Computed values

We ran DD-PBE0 on HSE06 geometries on interstitial Ag in monoclinic HfO2 (space group P21/c) (charge 0, spin 1/2, about C1 symmetry, nucleus: Hf with 7 O at 2.09 to 2.32 Å and 1 Ag at 2.57 Å, 2.57 Å from the atom with the most spin) (remark: hardly checked against measurements for such a metal; this charge is never the stable one; the orbital term is left out, and may be large; the isotropic part lacks core polarization) and found that its A_iso(¹⁷⁷Hf) is 12.4 MHz and its ¹⁷⁷Hf dipolar HFC A_dip (A∥ = A_iso + 2A_dip) is 7.07 MHz.